Computed values

Within rev-vdW-DF2, SiCl2CH2CHCH2 on Si-terminated CoSi2(111) (remark: this method missed its lab check) is found to have an E_form using CH4, SiH4, HCl and H2 gases as references of -0.24 eV.